Calculated properties

| compound | space group | system | method | remark | surface energy per unit area [J/m²] |
|---|---|---|---|---|---|
| (100) YZnSn2 surface | P4/nmm, #129 | film thickness 6.5 Å | hybrid DFT (HSE06) | doubtful: it includes the strain energy of another functional's geometry | 1.00 |